Simulation summary

With CHGNet 0.3.0 (machine-learned potential), we obtain for rhombohedral Ti4C3N [No. 166] ((0001)-plane biaxial strain: -3%, cell clamped out of plane) a strain energy per atom of 33.30 meV atom⁻¹ and a mean in-plane stress σ∥ (positive = tensile) of -19.78 GPa.